First-principles data

otherwise H-covered Si(001)-2×1 with unrebonded SB steps, reaction Si2H5* + H* → SiH2* + SiH4(g) (elimination from an adsorbed fragment; the group's SiH3 leaves with the other site's H) at two neighbouring atoms of a step's edge (Si-Si2H5 and Si-H), 4.73 nm² cell | transition-state theory on RPBE//r²SCAN+rVV10 (remark: not checked against measurements) | log10 of the rate constant of crossing the barrier in s⁻¹ (400 °C) -6.0 | log10 of the rate constant of crossing the barrier in s⁻¹ (600 °C) -1.6 | log10 of the rate constant of crossing the barrier in s⁻¹ (800 °C) 1.2 | log10 of the rate constant of crossing the barrier in s⁻¹ (1000 °C) 3.1